Within r2SCAN + spin-orbit coupling, holes in Ca3(BO3)2 (space group R-3c) is found to have a largest ratio of power factor to scattering time at room temperature of 15 ×10¹⁰ W/(m K² s), a largest ratio of power factor to scattering time at 600 K of 29 ×10¹⁰ W/(m K² s) and a largest ratio of power factor to scattering time at 900 K of 34 ×10¹⁰ W/(m K² s).
Holes in CuAlTe2 (space group Pm) was studied in HSE06 + spin-orbit coupling, where its largest ratio of power factor to scattering time at room temperature equals 6.8 ×10¹⁰ W/(m K² s), its largest ratio of power factor to scattering time at 600 K equals 25 ×10¹⁰ W/(m K² s) and its largest ratio of power factor to scattering time at 900 K equals 50 ×10¹⁰ W/(m K² s).
Within HSE06 + spin-orbit coupling, holes in the valence band of Ag2CdSnTe2Se2 (space group Fmm2) is found to have a largest ratio of power factor to scattering time at room temperature of 11 ×10¹⁰ W/(m K² s), a largest ratio of power factor to scattering time at 600 K of 29 ×10¹⁰ W/(m K² s) and a largest ratio of power factor to scattering time at 900 K of 47 ×10¹⁰ W/(m K² s).
Within HSE06 + spin-orbit coupling, holes in the valence band of SrV2O2F8 (space group C2/m) (remark: The holes are so heavy that they may hop rather than move in bands, which the calculation assumes) is found to have a largest ratio of power factor to scattering time at room temperature of 23 ×10¹⁰ W/(m K² s), a largest ratio of power factor to scattering time at 600 K of 26 ×10¹⁰ W/(m K² s) and a largest ratio of power factor to scattering time at 900 K of 24 ×10¹⁰ W/(m K² s).
Within HSE06 + spin-orbit coupling, electron transport in TlHgCl3 (space group Pnma) is found to have a largest ratio of power factor to scattering time at room temperature of 8.6 ×10¹⁰ W/(m K² s), a largest ratio of power factor to scattering time at 600 K of 16 ×10¹⁰ W/(m K² s) and a largest ratio of power factor to scattering time at 900 K of 20 ×10¹⁰ W/(m K² s).
Electron transport in Cu3Mg2SbO6 (space group R-3c) was studied in HSE06 + spin-orbit coupling, where its largest ratio of power factor to scattering time at room temperature equals 3.2 ×10¹⁰ W/(m K² s), its largest ratio of power factor to scattering time at 600 K equals 9.1 ×10¹⁰ W/(m K² s) and its largest ratio of power factor to scattering time at 900 K equals 16 ×10¹⁰ W/(m K² s).
Holes in the valence band of Rb2ZrF6 (space group P-3m1) was studied in HSE06 + spin-orbit coupling (remark: The holes are so heavy that they may hop rather than move in bands, which the calculation assumes), where its largest ratio of power factor to scattering time at room temperature equals 13 ×10¹⁰ W/(m K² s), its largest ratio of power factor to scattering time at 600 K equals 13 ×10¹⁰ W/(m K² s) and its largest ratio of power factor to scattering time at 900 K equals 13 ×10¹⁰ W/(m K² s).
Within r2SCAN + spin-orbit coupling, holes in the valence band of ordered BeSe0.5S0.5 (space group I-42d) is found to have a maximum power factor per unit relaxation time (PF/τ) for Seebeck magnitudes ≥ 100 μV/K at room temperature of 9.9 ×10¹⁰ W/(m K² s).
Within r2SCAN + spin-orbit coupling, holes in the valence band of ordered In0.75Al0.25N (space group Cm) (remark: The undoped crystal's own electrons and holes change the coefficient by 10 μV/K or more up to 10¹⁹ per cm³ at 900 K, and the second set's often at heavier doping and lower temperature too. Those values, of which some even have their sign reversed, hang on the gap, and on giving electrons and holes the same relaxation time. r2SCAN usually makes a gap too narrow. HSE06 gives these bands a gap of 1.42 eV) is found to have a maximum power factor per unit relaxation time (PF/τ) for Seebeck magnitudes ≥ 100 μV/K at room temperature of 8.1 ×10¹⁰ W/(m K² s).
Electron transport in ScAlO3 perovskite was studied in r2SCAN + spin-orbit coupling, where its largest ratio of power factor to scattering time at room temperature equals 15 ×10¹⁰ W/(m K² s), its largest ratio of power factor to scattering time at 600 K equals 22 ×10¹⁰ W/(m K² s) and its largest ratio of power factor to scattering time at 900 K equals 23 ×10¹⁰ W/(m K² s).
Electron transport in K2NaInP2 (space group Ibam) was studied in HSE06 + spin-orbit coupling, where its largest ratio of power factor to scattering time at room temperature equals 7.6 ×10¹⁰ W/(m K² s), its largest ratio of power factor to scattering time at 600 K equals 28 ×10¹⁰ W/(m K² s) and its largest ratio of power factor to scattering time at 900 K equals 49 ×10¹⁰ W/(m K² s).
Within HSE06 + spin-orbit coupling, electron transport in C11H8Cl2N2OZn (space group C2/c) (remark: The electrons are so heavy that they may hop rather than move in bands, which the calculation assumes) is found to have a largest ratio of power factor to scattering time at room temperature of 3.7 ×10¹⁰ W/(m K² s), a largest ratio of power factor to scattering time at 600 K of 3.8 ×10¹⁰ W/(m K² s) and a largest ratio of power factor to scattering time at 900 K of 3.3 ×10¹⁰ W/(m K² s).
Holes in the valence band of Ba2TiS4 (space group Pnma) was studied in r2SCAN + spin-orbit coupling, where its largest ratio of power factor to scattering time at room temperature equals 14 ×10¹⁰ W/(m K² s), its largest ratio of power factor to scattering time at 600 K equals 26 ×10¹⁰ W/(m K² s) and its largest ratio of power factor to scattering time at 900 K equals 29 ×10¹⁰ W/(m K² s).
Within HSE06 + spin-orbit coupling, electron transport in Cu2HgGeTeSe3 (space group Cm) is found to have a largest ratio of power factor to scattering time at room temperature of 2.2 ×10¹⁰ W/(m K² s), a largest ratio of power factor to scattering time at 600 K of 8.1 ×10¹⁰ W/(m K² s) and a largest ratio of power factor to scattering time at 900 K of 17 ×10¹⁰ W/(m K² s).
Electron transport in ordered GaSb0.5P0.5 (space group P-4m2) was studied in HSE06 + spin-orbit coupling, where its largest ratio of power factor to scattering time at room temperature equals 5.0 ×10¹⁰ W/(m K² s), its largest ratio of power factor to scattering time at 600 K equals 23 ×10¹⁰ W/(m K² s) and its largest ratio of power factor to scattering time at 900 K equals 55 ×10¹⁰ W/(m K² s).
Within HSE06 + spin-orbit coupling, electrons in Cu2Ga2SeS3 (space group C2) is found to have a largest ratio of power factor to scattering time at room temperature of 1.7 ×10¹⁰ W/(m K² s), a largest ratio of power factor to scattering time at 600 K of 4.5 ×10¹⁰ W/(m K² s) and a largest ratio of power factor to scattering time at 900 K of 8.0 ×10¹⁰ W/(m K² s).
Electron transport in Ag2ZnSnTeS3 (space group Cm) was studied in HSE06 + spin-orbit coupling, where its maximum power factor per unit relaxation time (PF/τ) for Seebeck magnitudes ≥ 100 μV/K at room temperature equals 1.6 ×10¹⁰ W/(m K² s), its maximum power factor per unit relaxation time (PF/τ) for Seebeck magnitudes ≥ 100 μV/K at 600 K equals 4.3 ×10¹⁰ W/(m K² s) and its maximum power factor per unit relaxation time (PF/τ) for Seebeck magnitudes ≥ 100 μV/K at 900 K equals 12 ×10¹⁰ W/(m K² s).
Within r2SCAN + spin-orbit coupling, holes in ZnAlF5 (space group Immm) (remark: The holes are so heavy that they may hop rather than move in bands, which the calculation assumes) is found to have a largest ratio of power factor to scattering time at room temperature of 12 ×10¹⁰ W/(m K² s), a largest ratio of power factor to scattering time at 600 K of 18 ×10¹⁰ W/(m K² s) and a largest ratio of power factor to scattering time at 900 K of 21 ×10¹⁰ W/(m K² s).
Electron transport in LuBiO3 (space group R3c) was studied in r2SCAN + spin-orbit coupling, where its largest ratio of power factor to scattering time at room temperature equals 9.8 ×10¹⁰ W/(m K² s), its largest ratio of power factor to scattering time at 600 K equals 24 ×10¹⁰ W/(m K² s) and its largest ratio of power factor to scattering time at 900 K equals 32 ×10¹⁰ W/(m K² s).
Within HSE06 + spin-orbit coupling, holes in the valence band of BiAsSe3 (space group R3m) is found to have a largest ratio of power factor to scattering time at room temperature of 18 ×10¹⁰ W/(m K² s), a largest ratio of power factor to scattering time at 600 K of 39 ×10¹⁰ W/(m K² s) and a largest ratio of power factor to scattering time at 900 K of 61 ×10¹⁰ W/(m K² s).
Within r2SCAN + spin-orbit coupling, electron transport in AgCuCdGeSe4 (space group I-4) (remark: The undoped crystal's own electrons and holes change the coefficient by 10 μV/K or more up to 10¹⁸ per cm³ at 600 K and up to 10¹⁹ at 900 K, and the second set's often at heavier doping and lower temperature too. Those values hang on the gap, and on giving electrons and holes the same relaxation time. r2SCAN usually makes a gap too narrow. HSE06 gives these bands a gap of 0.76 eV) is found to have a maximum power factor per unit relaxation time (PF/τ) for Seebeck magnitudes ≥ 100 μV/K at 600 K of 2.2 ×10¹⁰ W/(m K² s) and a maximum power factor per unit relaxation time (PF/τ) for Seebeck magnitudes ≥ 100 μV/K at 900 K of 6.5 ×10¹⁰ W/(m K² s).
Within r2SCAN + spin-orbit coupling, electron transport in Ag2InBS4 (space group I-4) is found to have a largest ratio of power factor to scattering time at room temperature of 1.8 ×10¹⁰ W/(m K² s), a largest ratio of power factor to scattering time at 600 K of 4.8 ×10¹⁰ W/(m K² s) and a largest ratio of power factor to scattering time at 900 K of 8.5 ×10¹⁰ W/(m K² s).
Within r2SCAN + spin-orbit coupling, holes in WMoSeS3 (space group P3m1) (remark: The undoped crystal's own electrons and holes change the coefficient by 10 μV/K or more up to 10¹⁹ per cm³ at 900 K, and the second set's often at heavier doping and lower temperature too. Those values hang on the gap, and on giving electrons and holes the same relaxation time. r2SCAN usually makes a gap too narrow. HSE06 gives these bands a gap of 1.08 eV) is found to have a largest ratio of power factor to scattering time at room temperature of 4.0 ×10¹⁰ W/(m K² s), a largest ratio of power factor to scattering time at 600 K of 12 ×10¹⁰ W/(m K² s) and a largest ratio of power factor to scattering time at 900 K of 24 ×10¹⁰ W/(m K² s).
Electrons in ScGaAl2O6 (space group C2/c) was studied in HSE06 + spin-orbit coupling, where its maximum power factor per unit relaxation time (PF/τ) for Seebeck magnitudes ≥ 100 μV/K at 600 K equals 8.2 ×10¹⁰ W/(m K² s) and its maximum power factor per unit relaxation time (PF/τ) for Seebeck magnitudes ≥ 100 μV/K at 900 K equals 17 ×10¹⁰ W/(m K² s).